DFT results

| Crystal | Symmetry | System | Theory | Remark | Mean electron mass [m_e] | expt. |
|---|---|---|---|---|---|---|
| chalcopyrite CuAlS₂ | - | [100] axis strained uniaxially by +1% | PBE | - | 0.21 | unstrained CuAlS2 (I-42d): electron mass = 0.12 m_e (single crystal, exciton reflectivity analysis) |
| SrPbTi₂O₆ | Pmm2, #25 | external pressure of 8 GPa | PBE | doubtful | 0.66 | - |
| HfZrTi2O8 | C222 | +2% biaxial strain in the (100) plane | r²SCAN | doubtful | 0.88 | - |
| MgCdTe2 | R3m | -2% biaxial strain in the (0001) plane | PBE | - | 0.12 | - |
| H₂Cd₂SiO₅ | Imm2, #44 | - | r²SCAN | - | 0.42 | - |
| YGaO₃ | R3̄c, #167 | - | PW91 | - | 0.50 | - |
| ordered Ga₀.₆₂₅Al₀.₃₇₅P₀.₃₇₅As₀.₆₂₅ | P3m1, #156 | - | LDA | doubtful | 0.11 | - |
| TaSbO₅ | I4mm, #107 | - | PBEsol | - | 0.92 | - |
| Cd3HgSTe3 | Pm | - | r²SCAN | doubtful: the gap is so narrow that the bands may be inverted | 0.05 | - |
| ordered W₀.₂₅Mo₀.₇₅O₃ | Pm, #6 | uniaxial [100] strain of +2.4%, laterally clamped | rev-vdW-DF2 | - | 1.16 | - |
| AlB₃N₃P | Pmm2, #25 | - | SCAN | doubtful | 0.56 | - |
| MgGeO₂ | P4mm, #99 | - | LDA | - | 0.81 | - |
| vacancy-ordered double perovskite Cs₂TeCl₆ | - | [110] axis strained uniaxially by -2.4% | PBE | doubtful | 0.73 | - |
| ScAl₃O₆ | R3, #146 | -1.5% equibiaxial strain in (0001), other strain components zero | PBEsol | - | 2.40 | - |
| Pb3Hg2Se5 | C2/m | - | r²SCAN | doubtful: the gap is so narrow that the bands may be inverted | 0.23 | - |
| ordered Cd₀.₅Zn₀.₅Se | P3m1, #156 | - | PBE | - | 0.07 | - |